Calculated properties

formula; method; remark; result
amorphous Ga25Ge10Se60Te5; r²SCAN+rVV10; a learned potential made the glass; "density 4.519 g/cm³; Young's modulus 24.1 GPa; mean coordination 2.94; mean bond length 2.433 Å; formation energy -0.416 eV/atom"
amorphous Bi55Ba45 oxide; r²SCAN+rVV10; a learned potential made the glass; "density 6.907 g/cm³; Young's modulus 34.0 GPa; mean coordination of the cations 5.05; mean bond length 2.489 Å; formation energy -1.96 eV/atom"
Zr50W22B17Mo11 glass; r2SCAN; a learned potential made the glass; "density 9.078 g/cm³; mean coordination 11.9; mean bond length 2.942 Å; formation energy 0.0346 eV/atom"
Ge36Se37S27 glass; r²SCAN+rVV10; a learned potential made the glass; "density 3.680 g/cm³; Young's modulus 16.6 GPa; mean coordination 2.70; mean bond length 2.325 Å; formation energy -0.230 eV/atom"